Simulation summary

r2SCAN run on A15 Nb₃Ir, Ir 4f level, reference: iridium, in space group 225 finished: binding energy from the Fermi level = 60.64 eV, binding energy shift = -0.16 eV, initial state part of the shift = -0.32 eV, screening part of the shift = 0.16 eV
r²SCAN+SOC run on sulvanite-type Cu₃NbS₄ finished: undoped conductivity over relaxation time (900 K) = 0.00019 ×10¹⁸ per Ω m s
r2SCAN run on NdAlO3 (space group R-3c) finished: formation energy = -3.58 eV/atom; vs experimental value: formation enthalpy = -1794.1 kJ/mol (perovskite, 298 K)
r2SCAN run on cubic BN (space group F4̄3m, cubic) finished: rms displacement along one axis at 0 K (B) = 0.044 Å, rms displacement along one axis at 0 K (N) = 0.040 Å
r²SCAN and HSE06 run on monoclinic Nd₂MgRuO₆ (space group P2₁/c, monoclinic) finished: highest polar longitudinal frequency = 712 cm-1
r²SCAN+U run on orthorhombic VB₄O₇ (space group Cmcm, orthorhombic) (remark: without LO-TO splitting) finished: highest zone-center phonon frequency = 1182 cm-1
r2SCAN run on MnScGaS4 (space group Pnma), at 300 K finished: cubic forces at classical thermal displacements percent of harmonic = 19, four phonon percent of heat carrying phonons scattering = 9, tunnelling percent of conductivity = 12
r²SCAN+SOC run on hexagonal SnNb₃S₆ (space group P6₃/mcm, hexagonal), n-type carriers (remark: The undoped crystal's own electrons and holes change the coefficient by 10 μV/K or more up to 10²¹ per cm³ at 300 K, up to 10²¹ at 600 K and up to 10²¹ at 900 K, and the second set's often at heavier doping and lower temperature too. Those values, of which some even have their sign reversed, hang on the overlap, and on giving electrons and holes the same relaxation time. r2SCAN can close a real gap. HSE06 gives these bands no gap) finished: Seebeck coefficient at 300 K (doping 1e+18 per cm³) = 14 μV/K, Seebeck coefficient at 300 K (doping 1e+19 per cm³) = 14 μV/K, Seebeck coefficient at 300 K (doping 1e+20 per cm³) = 14 μV/K, Seebeck coefficient at 300 K (doping 1e+21 per cm³) = 18 μV/K
r2SCAN run on orthorhombic La₃InS₆ (space group P2₁2₁2, orthorhombic) (remark: signs depend on the cell's orientation) finished: ions' part of the Pockels coefficient (r63) = 1.14 pm/V, ions' part of the Pockels coefficient (r41) = 0.04 pm/V, ions' part of the Pockels coefficient (r52) = -0.01 pm/V
r²SCAN+rVV10 run on tetragonal CdIn₂GeAs₄ (space group I4̄2m, tetragonal), 300 K finished: lattice thermal conductivity within one 100 nm grain (a) = 3.8 W/(m K), lattice thermal conductivity within one 100 nm grain (b) = 3.8 W/(m K), lattice thermal conductivity within one 100 nm grain (c) = 3.3 W/(m K)
HSE06+SOC run on monoclinic SrTeO₃ (space group P2₁/c, monoclinic), holes in the valence band finished: Seebeck coefficient at 900 K (doping 1e+18 per cm³) = 819 μV/K, Seebeck coefficient at 900 K (doping 1e+19 per cm³) = 620 μV/K, Seebeck coefficient at 900 K (doping 1e+20 per cm³) = 421 μV/K, Seebeck coefficient at 900 K (doping 1e+21 per cm³) = 220 μV/K
HSE06 run on Sr2MgRhO6 (space group I4/m) finished: electronic permittivity = 6.69, refractive index = 2.59, birefringence = 0.048, reflectance below the gap = 0.196, electronic polarisability = 19.0 Å³ per formula unit